When Pt₃Au₆ZnHg₂ [Cmm2, No. 35] (biaxially strained by -1% in the (100) plane) is calculated with DFT (PBEsol) (remark: doubtful), the total energy per atom referenced to zero strain is 1.387 meV atom⁻¹.